Simulation summary

Crystal & Symmetry & System & Method & Remark & Surface energy σ [J m⁻²] \\
\hline
(100)-oriented tetragonal ordered Hg0.6Zn0.4Te surface & I-4m2 & 6.7 Å film & MACE-MPA-0 (machine-learned potential) & - & 0.14 \\
(11-20)-oriented rhombohedral ordered AlAs0.6Sb0.4 surface & R3m & 4.1 Å film & DFT (PBEsol) & - & 0.57 \\
(11-20)-oriented trigonal RhPd2In6 surface & P-3m1 & 4.5 Å film & DFT (PBEsol) & - & 0.97 \\
(11-20)-oriented rhombohedral Mn2Fe4Ni surface & R-3m & 3.6 Å film & DFT (PBEsol) & doubtful & 3.03 \\
(010)-oriented orthorhombic Ti3Ru surface & Immm & 6.7 Å film & HSEsol & doubtful: it includes the strain energy of another functional's geometry & 2.51 \\
(010)-oriented orthorhombic Ag2Se surface & Pnma & 4.8 Å film & PBEsol+D3(BJ) & doubtful: it includes the strain energy of another functional's geometry & 0.98 \\
(110)-oriented monoclinic ordered Cs0.2K0.8H surface & C2/m & 11.5 Å film & WC & doubtful: it includes the strain energy of another functional's geometry & 0.31 \\
(111)-oriented cubic YGa3 surface & Pm-3m & 14.6 Å film & PET-OMAD-S (machine-learned potential) & - & 0.96 \\
(0001)-oriented trigonal Fe3Co4Ge2 surface & P-3m1 & 14.8 Å film & PET-OMat-S (machine-learned potential) & - & 2.18 \\
(100)-oriented tetragonal ZrPt7Si2 surface & I4/mmm & 4.0 Å film & DFT (PBEsol) & - & 2.18 \\
(100)-oriented tetragonal ZrMnPt2 surface & I4/mmm & 12.0 Å film & DFT (LDA) & doubtful: it includes the strain energy of another functional's geometry & 2.44 \\
USi2 & I41/amd & (100) surface, 7.7 Å film & hybrid DFT (HSE06) & doubtful: it includes the strain energy of another functional's geometry & 1.60 \\
(100)-oriented orthorhombic Ti5Sn surface & Cmmm & 6.0 Å film & hybrid DFT (HSE06) & doubtful: it includes the strain energy of another functional's geometry & 1.85 \\
(11-20)-oriented rhombohedral FeCo3 surface & R-3m & 3.7 Å film & SevenNet-0 (machine-learned potential) & - & 2.36 \\
La5AuSn2 & Pbam & (100) surface, 12.1 Å film & DFT (r2SCAN) & - & 0.83 \\
(001)-oriented orthorhombic Pt6Ni5Zn surface & Immm & 17.2 Å film & PET-OMat-S (machine-learned potential) & - & 2.08 \\